Computed values

When an N atom (bonded to 3 Ga at 1.85 Å; 2.1 Å from the defect's centre; 3.5 Å into the GaN from the interface at the N face (000-1) of GaN) at a Ga vacancy (charge -2; spin moment 1 μB; 4.2 Å into the GaN from the interface at the N face (000-1) of GaN) in a stack of Al2O3 on GaN(0001) is calculated with PBEsol ΔSCF on HSE06 geometries (remark: atoms' shifts narrowly missed their lab check; one small model of the interface; the glass has partly ordered), the initial-state term of the N 1s XPS chemical shift, measured from the mean peak position within the GaN layer of the defect-free model is -1.77 eV and the ΔEB(N 1s), final-state component, referred to the average line inside the GaN in the defect-free structure is -0.26 eV.